DFT results

At the r²SCAN level, Li2ClF (space group P4/mmm) shows a computed smallest direct gap of 7.322 eV.
At the HSE06@PBE level, a nanosheet of W2SeTe3 (uniaxial strain εyy = +1.5%, y in-plane and ⊥ shortest lattice vector) shows a computed smallest direct gap of 1.603 eV.
At the PBE0@PBE level, Mo4SSe7 (space group Pm) (under uniaxial strain of +2% in the [100] direction) shows a computed smallest direct gap of 2.393 eV.
At the HSE06@PBE level, Y3SiN4Br (space group P-43m) ([110]–[001] shear strain: +4.5%) shows a computed smallest direct gap of 3.062 eV.
According to GW (G0W0 from PBE), InGaAl2O6 (space group R3) has a computed smallest direct gap of 5.031 eV.
According to GGA-PBEsol, B2AsSb (space group P3m1) (-0.8% biaxial strain in the (0001) plane) has a computed smallest direct gap of 1.196 eV.
According to PBE0, SiSe2 (space group P3121) (+1% (0001) biaxial strain) has a computed smallest direct gap of 3.303 eV.
At the SCAN level, Ga2Al2P3As (space group Amm2) shows a computed smallest direct gap of 1.761 eV.
According to PBE+rVV10L, In4Te2SeS (space group P3m1) (under uniaxial strain of -1% in the [11-20] direction) (remark: doubtful: the gap is so narrow that the bands may be crossed or inverted) has a computed smallest direct gap of 0.145 eV.
At the HSE level, Li5NbO5 (space group C2/m) shows a computed smallest direct gap of 4.768 eV.
According to GW (G0W0 from PBE), KSrHfBiO6 (space group F-43m) has a computed smallest direct gap of 3.150 eV.
According to GGA-PBE, CdS (space group P63mc) has a computed smallest direct gap of 1.058 eV. Measurements on CdS (cubic, F-43m) find a band gap of 2.5 eV (direct).
According to HSE06@PBE, NaBH4 (space group P42/nmc) (initially P-421c) has a computed smallest direct gap of 7.467 eV.
According to HSE06@PBE, ZnHgSSe (space group R3m) (under uniaxial strain of -2% in the [11-20] direction) has a computed smallest direct gap of 1.176 eV.
At the GGA-PBEsol level, Rb2Ni3S4 (space group Fmmm) (uniaxial ε_[010] = -2.25%, ε⊥ = 0) shows a computed smallest direct gap of 0.836 eV.
At the GGA-PBEsol level, ScGaAl2N4 (space group Pm) (+4.5% (010) biaxial strain) shows a computed smallest direct gap of 2.643 eV.